Computed values

crystal  space group  case  functional  remark  result
I/Si(111), coverage 5.2 I nm⁻², adsorbed on the clean 2×2 adatom/rest-atom reconstruction  -  reaction I(g) → I(surface), 1.53 nm² cell  r²SCAN+rVV10  this method missed its lab check on metals; a rebuilt layer, which a real surface needn't reach  cumulative average reaction energy up to this coverage, starting from zero -3.00 eV
the reaction Ti(CH3CH(CH3)O)4* → Ti(CH3CH(CH3)O)3(CH3C(CH3)O)* + H* on Si-terminated C54-TiSi2(111) precovered with 2.8 CH3CH(CH3)O per nm²  -  1.82 nm² cell  harmonic transition-state theory on rev-vdW-DF2  this method missed its lab check on clean surfaces' barriers; the surface itself rearranges; the search may have missed a lower arrangement of the layer; may be too fast, as any rise to the separated fragments isn't counted  200 °C forward rate constant, log10(k/s⁻¹) -4.4; 300 °C forward rate constant, log10(k/s⁻¹) -1.5; 400 °C forward rate constant, log10(k/s⁻¹) 0.5; log10 of the reactive sticking probability at 300 °C, assuming no blocking by the layer -12.9
SiO2-covered 4H-SiC(11-20)  -  O atom (bonded to 2 Si at 1.61 to 1.62 Å with an angle of 116°; 4.1 Å from the defect's centre; 1.4 Å into the amorphous SiO2 from the interface) at Si on C's site (charge 0; 2.0 Å into the 4H-SiC from the interface) in a stack  r²SCAN ΔSCF on HSE06 geometries  atoms' shifts narrowly missed their lab check; one small model of the interface  O 1s core-level shift with respect to the mean binding energy in the interior of a-SiO2 without the defect -0.84 eV
Ru(acac)3 adsorbed on Ru(10-15) precovered with 5.9 Si per nm²  -  1.69 nm² cell, acac: acetylacetonate  rev-vdW-DF2  this method missed its lab check on clean surfaces; the clean surface was searched harder than the layer; it binds differently on the clean surface  adsorption energy difference from the bare surface (positive if weaker) 3.71 eV
indium segregated at the Cu(111)∥Al-terminated wz-AlN(0001) coincidence interface  -  one solute atom per 0.72 nm², matched at 13:9 surface cells, rotated by 13.9°, AlN strained by -2.2% and -2.2%  DFT (PBEsol)  the same calculation in r2SCAN missed its lab check; an idealized interface, with no sites tried inside the AlN; the conductor would break within itself first; includes a transfer of charge that parted faces wouldn't have  Δ(2γ_int) per solute atom in the Rice-Wang model, solute on the AlN fracture surface (negative = embrittling) -0.66 eV
bare α-Al2O3(0001)  -  surface Al atom (bonded to 3 O, and to Cl of the adsorbate; 0.7 Å above the adsorbate-free surface's top heavy atom) beside intact adsorbed WOCl4, coverage 0.73 per nm²  r²SCAN ΔSCF on r²SCAN+rVV10 geometries  its lab check passed, but had no case like this; partly dissociated, with a bond stretched by over 18%; at best metastable, as a reacted form is lower; a bond of the surface opens  XPS chemical shift of Al 2p3/2 from the substrate component 0.63 eV; Al 2p3/2 initial-state shift vs. the substrate line 0.46 eV; relaxation contribution to the Al 2p3/2 chemical shift with respect to the substrate peak 0.17 eV
ordered AlSb0.125As0.875  F-43m  Na interstitial defect (Na_i), an ordered alloy  HSE06 hybrid DFT  -  nearest-neighbour Na–Al distance, charge state +1 2.67 Å
wurtzite AlN  P63mc  Zr substitutional on Al (ZrAl), charge -1, 2 unpaired electrons, no free-carrier scattering, 1e20 defects/cm³, averaged over directions  PBEsol (partly with r²SCAN force constants) + T-matrix and Boltzmann transport  the same calculation in r2SCAN missed its lab check on dopants that give free carriers; the defect's scattering is probably a little low; leaves out scattering by the defect's spin or reorientation; from a small supercell, whose images affect the defect strongly  κ_lat at 300 K with the defect modeled as a pure force-constant perturbation 140 W m⁻¹ K⁻¹
amorphous In-Zn oxide (In:Zn = 5:1)  -  nearest metal to an H on metal at an O vacancy holding two H (charge 0)  LAK ΔSCF on r²SCAN geometries  not checked against measurements; a learned potential made the glass; some sites aren't minima in HSE06; some sites include a lasting rearrangement of the glass  mean In 3d core-level binding-energy shift over 12 In sites (relative to the In mean in the defect-free film) 0.13 eV; minimum In 3d core-level binding-energy shift over 12 In sites (relative to the In mean in the defect-free film) -0.09 eV; highest In 3d core-level shift among 12 In sites, relative to the mean In 3d binding energy of the defect-free film 0.42 eV; 1-standard-deviation spread of the In 3d XPS chemical shift over the 12 sites at which that atom is indium 0.16 eV; mean core-level binding-energy shift ΔEB of In 3d (6 sites bonded to 4 O and 1 H, zero at the In average of the defect-free film) 0.19 eV; mean core-level binding-energy shift ΔEB of In 3d (3 sites bonded to 5 O and 1 H, zero at the In average of the defect-free film) 0.07 eV
clean 4H-SiC(11-20) surface  -  surface C atom (bonded to 3 Si, and to Si of the adsorbate; level with the adsorbate-free surface's top heavy atom) beside reacted SiH2Cl2 (split into ClH2Si (on C and Si) and Cl (on Si)), coverage 0.93 per nm²  PBEsol ΔSCF on r²SCAN+rVV10 geometries  its lab check passed, but had no case like this; other products may be lower  binding energy Eb of the carbon 1s level with respect to the vacuum level of the surface without adsorbates (calibrated to one measured line) 289.05 eV; XPS chemical shift of C 1s from the substrate component 0.94 eV
2-atom manganese cluster on the (111) surface of aluminum  -  -  r²SCAN+rVV10  this method missed its lab check; reactions weren't searched for, so a lower one may exist  energy of the configuration with broken surface bonds relative to the lowest-energy intact one -0.88 eV
amorphous indium-gallium oxide (1:5 In:Ga)  -  Ga atom (bonded to 4 O and 1 H; to 5 O without the defect; 1.90 Å from the defect) at an O vacancy holding two H (charge 0; as two H on metals; the missing O was bonded to 3 Ga; nearest metals Ga at 2.0 Å, Ga at 2.1 Å, Ga at 2.5 Å, Ga at 3.4 Å and In at 3.5 Å)  LAK on r²SCAN geometries  such values missed their lab check; a learned potential made the glass  C_Q (e²qQ/h) of ⁷¹Ga -26.3 MHz
uncovered, distorted (100) face of TaN in its cubic phase  -  surface Ta atom (bonded to 5 N, and to N of the adsorbate; 0.3 Å below the adsorbate-free surface's top heavy atom; Ta-N 2.21 to 2.48 Å, Ta-adsorbate N 1.99 Å; one of 2 alike) beside reacted W(NtBu)2(NMe2)2 (split into C10H24N3W (on N and Ta) and C2H6N (on Ta)), coverage 0.65 per nm²  r²SCAN ΔSCF on r²SCAN+rVV10 geometries  its lab check passed, but had no case like this; the thin slab distorts; the surface is metastable, as it has a lower form; the slab is probably too thin, so it may be 0.4 eV off; other products may be lower  XPS chemical shift of Ta 4f7/2 from the substrate component 0.13 eV; Ta 4f7/2 initial-state shift vs. the substrate line -0.29 eV; relaxation contribution to the Ta 4f7/2 chemical shift with respect to the substrate peak 0.42 eV
TiN(100) with O on N sites, 5.6 per nm², starting from the bare surface  -  recoil ejection of TiO from the surface, kick along the outward normal to the group TiO as a whole with ligands that it shared with its neighbours, which has 3 Ti-N, 1 Ti-O and 4 O-Ti bonds to the surface and whose Ti lies 0.27 Å below the highest atom, 0.71 nm² cell at 0 K  r2SCAN meta-GGA  -  average Ti-N bond length to the surface before the kick 2.04 Å; d(Ti–O) for the bond to the surface before the kick 2.20 Å; average O-Ti bond length to the surface before the kick 2.21 Å; d_Ti–O (intragroup, before kick) 2.20 Å; sum of Bader charges over the group's atoms prior to recoil 0.25 e; net Bader charge of the kicked titanium atom prior to recoil 1.68 e
AlGaS2Se monolayer of the α-In2Se3 structure type, stacked S-Al-Se-Ga-S upward from the bottom  -  relaxed from a polar start, fourfold metal below and sixfold above  r2SCAN meta-GGA  not checked against measurements; another form is lower than the polar one  lattice const. 3.648 Å; thickness between the outermost atomic planes 6.05 Å; middle anion height relative to the mean metal height, up positive 0.313 Å; 2D sheet polarization normal to the plane (positive toward the top) -15.25 pC/m; voltage of the top-side vacuum with respect to the bottom-side vacuum -1.723 V
ordered Hf0.5Zr0.5O2  Pc  complex formed by a F substitutional on O and a H interstitial defect (F_O–H_i), on the O site with 1 Hf + 2 Zr neighbours at a mean 2.11 Å, net spin 1 μB at charge +1 and 0 μB at charge 0, in a metastable form at charge +1  r2SCAN meta-GGA  one charge is never the lowest (negative U); the host also self-traps holes; from an extrapolated curve; such barriers missed their lab check, and real ones can be far lower  classical h⁺ capture barrier (CCD curve crossing, q_initial = 0) 0.01 eV; Marcus barrier height for hole trapping at the defect with charge 0 0.03 eV
a-InGaZnO (In:Ga:Zn = 3:2:1)  -  hydroxyl's O at an O vacancy holding two H (charge +2)  HSE06 on r²SCAN geometries  such values missed their lab check; a learned potential made the glass  ¹⁷O NMR quadrupolar coupling magnitude abs(C_Q), averaged over 8 sites 5.52 MHz; smallest absolute ¹⁷O NQCC (C_Q) of 8 oxygen sites 3.42 MHz; max abs(C_Q) of ¹⁷O over 8 sites 7.60 MHz; 1σ variation over 8 sites in the unsigned ¹⁷O NMR quadrupolar coupling C_Q 1.36 MHz; absolute value of C_Q(¹⁷O), averaged over the 3 sites with 2 In + 1 Ga coordination 4.98 MHz; absolute value of C_Q(¹⁷O), averaged over the 4 sites with 1 In + 1 Ga coordination 6.45 MHz
reaction Ni(dmap)2* → Ni(dmap)* + dmap* on Al-terminated NiAl(100)  -  dmap: 1-dimethylamino-2-propoxide  harmonic transition-state theory on rev-vdW-DF2  this method missed its lab check on barriers; a bond is so stretched that an adsorbate may be little more than its pieces  200 °C forward rate constant, log10(k/s⁻¹) 11.1; 300 °C forward rate constant, log10(k/s⁻¹) 11.4; 400 °C forward rate constant, log10(k/s⁻¹) 11.6
zinc-blende AlAs  F-43m  vacancy of Al, net spin 1 μB at charge -2 and 0 μB at charge -3  HSE06 hybrid DFT  such barriers missed their lab check, and real ones can be far lower  electron capture barrier Eb (classical, CCD, initial charge state q = -2) 0.09 eV; Marcus barrier for conduction-band electron capture by the -2 charge state 0.13 eV; Marcus barrier height for hole trapping at the defect with charge -3 0.86 eV
C-type (bixbyite) In2O3(111) without adsorbates  -  Cl atom (bonded to 2 In of the surface) of reacted SiCl4 (split into Cl3Si (on O) and Cl (on In)), coverage 0.56 per nm²  HSE06 ΔSCF on r²SCAN+rVV10 geometries  not checked against measurements; other products may be lower  Cl 2p3/2 binding energy shift relative to Cl bonded to Si in gas-phase SiCl4 -3.40 eV
a shorted capacitor of polar (Pca21) Hf0.5Zr0.5O2 (001) between RuAl(110) electrodes  -  8 cation planes thick, ordered alloy, CsCl-type RuAl strained to fit the film, abrupt single-domain model, polarization counted from cubic fluorite, with 1/2 O removed for each outermost cation at its top interface, polarized away from the top interface, planes counted from the interface that the polarization points away from  r²SCAN+rVV10  not checked against measurements  electronic density of states D(EF) in cation layer 7 0.0050 per eV per cation; electronic density of states D(EF) in cation layer 8 0.095 per eV per cation
(-111) facet of monoclinic HfO2 hydroxylated to 2.3 terminal and 2.3 bridging OH sites per nm²  -  band of the Hf-O stretch of O bonded to Hf and Si (mixed with the skeletal bend at Si bonded to two C, N and O; one mode per cell) at the reacting site after the step O-H* + SiMe2(NMe2)2 → O-SiMe2(NMe2)* + HNMe2, 1.3 nm² cell  DFT (PBEsol)  not checked against measurements; the product may have lower forms; less sure, as it couples to atoms that were held  infrared band strength per cell for out-of-plane polarisation 26 km/mol
zinc-blende GaAs  -  complex formed by a C substitutional on As and a Li interstitial defect (C_As–Li_i), in its lowest form at each charge  DD-r²SCAN  -  Ω_rel at q = 0 -19.0 Å³; slope of the defect formation energy versus biaxial strain in the (001) plane (tensile positive) for charge state 0 102 meV/%; strain derivative of the defect formation energy for uniaxial stress along [110] (tensile strain positive), charge state 0, minimum over defect orientations 47 meV/%; dE_f/dε for uniaxial stress ∥ [110] (ε > 0 in tension, q = 0, max. over orientations) 53 meV/%
antipolar orthorhombic Pbca HfO2 with a scandium cation fraction of 6.25% and a compensating oxygen-vacancy concentration of 1.56% of O sites  -  clamped to the polar phase's (111) plane at +1% biaxial strain, in its own lowest orientation, one quasi-random Hf30Sc2O63 cell  HSE06 on r²SCAN+rVV10 geometries  not checked against measurements  energy of the highest filled state with respect to the polar Pca2_1 film's, with the anions as the alignment reference -0.10 eV; CBM relative to the polar Pca21 film's CBM, anion-aligned -0.10 eV
single Ti adatom on monolayer WSe2 under 1.5% of biaxial tension  -  -  DFT (PBEsol)  the same calculation in r2SCAN+rVV10 missed its lab check on barriers; a closer site of lower spin may have been missed  Ed (hopping, easiest direction) 0.618 eV
Ir_Si in WSi2(112) (tetragonal phase, Si termination, depth 2.5 Å)  -  -  BEEF-vdW on rescaled rev-vdW-DF2 geometries  the same calculation in rev-vdW-DF2 missed its lab check on pure metals  substitutional formation energy E_form (Ir supplied by solid iridium, Si removed to solid silicon) 1.57 eV; E_segr from a like site at 4.4 Å depth to this site (negative if exothermic) -0.73 eV
prereactive complex in the gas-phase abstraction reaction of In(CH3)3 with NH2 forming In(CH2)(CH3)2 and NH3  -  doublet  ωB97X-D3(BJ)  -  C–H separation for the bond that undergoes scission in the reaction 1.09 Å; Mayer bond order of the reaction's scissile C–H bond 0.96; r(N–H) for the bond made in the reaction 3.03 Å; bond order (Mayer) of the N–H bond formed on going from reactants to products 0.00
(100) facet of LiF  -  ligand transfer F* + SiI(CH3)3 → I* + SiF(CH3)3, which hands I to a top Li atom (originally bonded to 5 F), 1.18 nm² cell  rev-vdW-DF2//r²SCAN+rVV10  not checked against measurements; the product has a lower form  E_rxn, isolated reactants to isolated products 1.18 eV; energy change on desorption of the gaseous product 0.95 eV
praseodymium-doped Hf0.5Zr0.5O2 in the polar Pca2_1 phase, Pr on 12.5% of cation sites with compensating V_O on 3.12% of O sites  -  stress-free, one quasi-random Hf14Zr14Pr4O62 cell, single domain, axis 1 the long one and 3 along the polarization as counted from fluorite  DFT-LDA  not checked against measurements  d33 -3.1 pm/V; d31 1.8 pm/V; d32 -2.7 pm/V; d15 3.6 pm/V; d24 12.4 pm/V; d33,f (clamped film, along c) -3.45 pm/V
amorphous Al2O3 with an amorphous ZrO2 overlayer  -  Al atom (bonded to 4 O at 1.75 to 1.77 Å; 2.2 Å from the defect's centre; 3.2 Å into the amorphous Al2O3 from the interface) at an O vacancy (charge +2; 1.1 Å into the amorphous Al2O3 from the interface) in a stack  HSE06 ΔSCF  atoms' shifts narrowly missed their lab check; one small model of the interface; the frozen core made Al's shifts 12% off in test molecules  defect-induced shift in the Al 2p binding energy of the same atom 0.91 eV
reaction CH3CH(CH3)OH* → CH3C(CH3)OH* + H* on Ir(111) precovered with 1.9 hfac per nm²  -  1.61 nm² cell, hfac: hexafluoroacetylacetonate  RPBE//rev-vdW-DF2  the barrier may be too low, as DFT didn't follow the whole path; any barrier to entering the layer is left out  apparent activation barrier, referenced to the gas-phase reactant 0.90 eV
protolytic cleavage of a ligand from RhF6 by CH3CH(CH3)OH yielding Rh(CH3CH(CH3)O)F5 and HF in the gas phase  -  -  ωB97X-D3(BJ)  spin-contaminated; a ground state's spin is unsure; a species has a lower, rearranged form  entropy of reaction at 298 K and 1 bar -7.4 J/(mol K); ΔZPVE from reactants to products -11.7 kJ mol⁻¹